HSE06 at r²SCAN's lattice gives a hydrogen interstitial defect neighboring a hafnium atom occupying an aluminum lattice site in aluminium nitride (AlN) (charge 0, Cs symmetry, local vibrational mode: the 2nd highest of 3) a wave number within the harmonic approximation of 1471 cm^-1.
harmonic transition-state theory on r²SCAN+rVV10//rev-vdW-DF2 gives the surface step SiH3N(CH3)2* → N(CH3)2* + SiH3* on Si-terminated tetragonal MoSi2(112) with a preadsorbed F coverage of 14.5 nm⁻² (surface cell area 1.24 nm²) (remark: the same calculation in rev-vdW-DF2 missed its lab check on clean surfaces' barriers; the surface itself rearranges; the layer has a lower arrangement that the search missed; the barrier may be too high, as the path starts above the reactants' lowest state; the layer rearranges into a higher form than its reference, and a lower one may exist; may include a further rebuilding of the surface; may be too fast, as any rise to the separated fragments isn't counted) a log10 kf(200 °C) in s⁻¹ of -19.4, a log10 kf(300 °C) in s⁻¹ of -14.0 and a log10 kf(400 °C) in s⁻¹ of -10.3.
hybrid DFT (HSE06) predicts that Cl-decorated O vacancy near the interface of amorphous HfO2 on amorphous InGaZnO4 (5.7 Å into the a-HfO2 from interface 1) (remark: one site in one model; the passivant doesn't stay bonded at the defect; its depth differs with its charge) has a net spin polarization N↑ − N↓ in charge state +3 of 0.00 μB, a minimum bond length at the Cl atom (Cl–O bond), charge state +3 of 1.668 Å and an atomic charge of Cl in the intrinsic atomic orbital basis, charge state +3 of 0.31 e.
RPBE ΔSCF on r²SCAN+rVV10 geometries gives an N atom (in C2H6N; bonded to 2 C, and to 2 Pt of the surface) of the adsorbed product of the step Hf(NMe2)4 → Hf(NMe2)3* + NMe2* on adsorbate-free Pt (111) facet (adsorbed at a surface density of 0.94 × 10¹⁴ per cm²) (remark: its lab check passed, but had no case like this; the program warned about the relaxation's electronic state; the product may have lower forms) an EB(N 1s) (EF = 0, calibrated to one experimental line) of 398.64 eV.
PBEsol on r²SCAN+rVV10 geometries predicts that a wurtzite Al0.67Sc0.33N(0001) capacitor with short-circuited Pt(111) electrodes (8 cation planes thick, ordered alloy with zigzag chains of the rarer cation, fcc Pt strained to fit the film, abrupt single-domain model, with Al in place of the metal of the electrode's first plane at its top interface) (remark: not checked against measurements; an electrode reconstructed) has a Δ[(φn,top + φn,bottom)/2] between polarization states (up − down) of -0.55 eV and a ΔE (Pup state minus P_down state) of 3.64 J/m2.
optB88-vdW//rev-vdW-DF2 gives the reaction AlBrI2* → AlI2* + Br* on Al-terminated D023-ZrAl3(110) (remark: this method puts whole depositions too far uphill) a reaction energy with each species adsorbed separately of -0.12 eV.
HSE06 on r²SCAN geometries gives a Ga atom (bonded to 4 O; 3.45 Å from the defect) at interstitial H (charge -1; as H on metal; nearest metals In at 1.8 Å, In at 2.0 Å, Ga at 2.8 Å, Ga at 2.8 Å and In at 3.2 Å) in amorphous In-Ga oxide (In:Ga = 1:5) (remark: such values missed their lab check; a learned potential made the glass; usually not the lowest form at this charge; includes a lasting rearrangement of the glass; the sign means little, as η is near 1) a quadrupole interaction constant C_Q of the ⁷¹Ga nucleus of 18.8 MHz.
rev-vdW-DF2 gives a single Na adatom on monolayer MoS2 (remark: the same calculation in r2SCAN+rVV10 missed its lab check on barriers) a lowest-barrier direction's hop activation energy of 0.072 eV.
PBEsol on HSE06 geometries predicts that a carbon interstitial defect in beta-gallium sesquioxide in C2/m (charge +1, spin 1/2, about C1 symmetry, nucleus: Ga with 3 O at 1.82 to 1.86 Å and 1 C at 1.89 Å, 1.89 Å from the atom with the most spin) (remark: this charge is never the stable one) has a net spin within the atom's Voronoi cell of 0.025 electrons.
rev-vdW-DF2 gives a vertically stacked bilayer of HfSSe over HfSe2 (HfSSe ordered Se-Hf-S from below) in AbC BcA stacking (stacking listed bottom to top, anions in uppercase, layers strained to a common in-plane lattice constant) (remark: not checked against measurements) a potential step (top vacuum minus bottom vacuum) of 35.6 mV, an interlayer shear mode frequency in the rigid-layer approximation of 9.2 cm^-1 and an interlayer breathing frequency ωLB in the rigid-layer model of 27.4 cm^-1.
CCSD(T)//ωB97X-D3(BJ) predicts that the gas-phase dissociative electron attachment e⁻ + ZnEt(iPr) → ZnEt + iPr⁻ (remark: not checked against measurements) has a thermodynamic threshold energy at 0 K of 2.99 eV.
PBEsol ΔSCF on r²SCAN+rVV10 geometries predicts that a surface O atom (bonded to H and Si, and to Mn of the adsorbate; donating an H bond to O; 0.1 Å above the adsorbate-free surface's top heavy atom) beside the adsorbed product of the step O-Mn(EtCp)* + HCOOH → O-Mn(O2CH)* + EtCpH (earlier: Mn(EtCp)2 binds at O-H and loses EtCp as EtCpH) on silanol-terminated SiO2 (α-cristobalite, (101) face) with 4.9 single ≡Si–OH sites per nm² (adsorbed at a surface density of 0.61 × 10¹⁴ per cm²) (remark: its lab check passed, but had no case like this; the product may have lower forms) has an O 1s core ionization energy (relative to the vacuum level of the surface with no adsorbate, calibrated using one experimental peak) of 537.86 eV and an oxygen 1s core-electron binding energy shift (ΔCEBE) from the same level in the substrate of -0.08 eV.